Computed values

When Fe2Pd8As (C2/m) is calculated with DFT-r2SCAN, the Fe local moment is 3.50 μB.
We ran DFT-r2SCAN on HfY₂N₃ (No. 71) and found that its reflectance dip wavelength is 550 nm and its reflectance at the dip is 2 %.
We ran DFT-r2SCAN on Ca3Ag2Zn (Cmmm) and found that its modulus of rigidity (G) is 15.9 GPa, its modulus of elasticity is 42.0 GPa, its transverse contraction ratio is 0.32, its density is 4.48 g/cc, its K is 39.4 GPa and its AU is 0.16.
When Tc₂SnF₈ (No. 12) is calculated with r2SCAN+rVV10, the density of states effective mass for electrons is 41 m0, the conduction band effective density of states Nc at 300 K is 6.6e+21 cm⁻³, the energy distance to the next-lowest conduction band with the same spin orientation is 0.00 eV, the effective mass of a hole (m*h) is 1.2 m0, the hole DOS effective mass is 2.6 m0 and the NV (300 K) is 1e+20 cm⁻³.
When Cu2Au5Al2 (P1) is calculated with DFT-r2SCAN, the Cu 3d projected DOS at the Fermi level (states/eV per Cu atom) is 0.097, the Au 5d projected DOS at the Fermi level (states/eV per Au atom) is 0.081 and the Al 3p projected DOS at the Fermi level (states/eV per Al atom) is 0.35.
We ran r2SCAN with spin–orbit coupling on KCuPdS5 (P21/m) and found that its r2SCAN+SOC band gap is 1.25 eV.
We ran DFT-r2SCAN on CeAc4N5 (I4) and found that its plasma frequency is 0.96 eV, its √⟨v_F²⟩ is 1.19 ×10⁵ m/s, its ρ0 × λ is 114 ×10⁻¹⁶ Ω m², its minimum plasma frequency is 0.62 eV, its largest principal value of ωp is 1.09 eV and its resistivity scaling figure of merit ρλ for the best axis is 105 ×10⁻¹⁶ Ω m².
We ran r2SCAN+rVV10 shifted to the HSE06 gap on Cd₂TeS (No. 115) and found that its ordinary-ray index of refraction at a wavelength of 589 nm is 2.67 and its refractive index at 589 nm for light polarized along c is 2.77.